Computed values

monoclinic NiWO4(110) surface, top layer O, then O, from the bulk band edges
functional: r2SCAN+U
electron affinity: 5.38 eV

Cu2CoSnS4(001) surface in No. 121, top layer half a layer of Cu, then 2 S, from the bulk band edges
functional: HSE06
electron affinity: 4.05 eV

W3Se2S4 in P3m1, (0001) surface, ending in Se over W, Se and S, from the bulk band edges
functional: r2SCAN+rVV10
electron affinity: 4.16 eV

ordered GeSe0.75S0.25(010) surface in No. 31, top layer Ge2SeS, then Ge2Se2, from the bulk band edges
functional: r2SCAN
electron affinity: 3.60 eV

Pb2UTeO8(100) surface in No. 14, top layer half a layer of Pb, then 2 O, from the bulk band edges
functional: HSE06
electron affinity: 2.33 eV

zircon-type YAsO4 in I41/amd, (110) surface, ending in 2 O over YAs, from the bulk band edges
functional: HSE06
electron affinity: 3.13 eV

RbGdSe2(10-11) surface in No. 166, top layer half a layer of Rb, then Se, from the bulk band edges
functional: HSE06
electron affinity: 1.97 eV

CrPSe3S(11-1) surface in No. 12, top layer Se, then Se, P and Cr, from the bulk band edges
functional: HSE06
electron affinity: 4.97 eV